Task: estimate the r2SCAN result for an H atom (neighbours Ga at 1.65 Å (which has 3 O), Zn at 1.94 Å (3 O); nearest O at 2.58 and 2.74 Å) at an O vacancy holding one H (charge 0; as H on metal; the missing O was bonded to 1 In, 1 Ga and 1 Zn; nearest metals Ga at 1.9 Å, Zn at 2.3 Å, In at 2.3 Å, Zn at 2.7 Å and In at 3.2 Å) in low-density amorphous InGaZnO<sub>4</sub> (5.24 g/cm³) (remark: a learned potential made the glass; it may ionize in a larger cell; this form is never the stable one in HSE06).
Answer: integrated s spin density within the atom's PAW sphere 0.010 electrons